{"formula": "HfGeO4 (hafnium germanate)", "sg": "I4_1/a, #88", "xc": "DFT (r2SCAN)", "ΔEf [eV/atom]": -2.8}
{"formula": "BiLa3O4Se3", "sg": "Amm2, #38", "xc": "DFT (r2SCAN)", "ΔEf [eV/atom]": -2.6}
{"formula": "AsFGe4Zn", "sg": "Pmma, #51", "xc": "DFT (r2SCAN)", "ΔEf [eV/atom]": -0.6}
{"formula": "BrCuSe2", "sg": "P2_1/c, #14", "xc": "r2SCAN+rVV10", "ΔEf [eV/atom]": -0.2}
{"formula": "N2Nd4Se3", "sg": "C2/m, #12", "xc": "DFT (r2SCAN)", "ΔEf [eV/atom]": -2.0}
{"formula": "Hf5N6", "sg": "R-3m, #166", "xc": "DFT (r2SCAN)", "ΔEf [eV/atom]": -1.8}
{"formula": "Be2SeTe4Zn3", "sg": "C2, #5", "xc": "hybrid DFT (HSE06)", "ΔEf [eV/atom]": -0.6}
{"formula": "Bi2Ge6O15", "sg": "P6_3/m, #176", "xc": "DFT (r2SCAN)", "ΔEf [eV/atom]": -1.7}
{"formula": "As2Cd5Cl6Mg", "sg": "P-3m1, #164", "xc": "r2SCAN+rVV10", "ΔEf [eV/atom]": -1.1}
{"formula": "B2La3Ru7", "sg": "R-3m, #166", "xc": "DFT (r2SCAN)", "ΔEf [eV/atom]": -0.2}
{"formula": "CdI2-type nickel ditelluride", "xc": "DFT (r2SCAN)", "ΔEf [eV/atom]": -0.2, "experiment": "formation enthalpy -21 kcal/mol (298 K)"}
{"formula": "AlB4Er", "sg": "Cmmm, #65", "xc": "DFT (r2SCAN)", "ΔEf [eV/atom]": -0.6}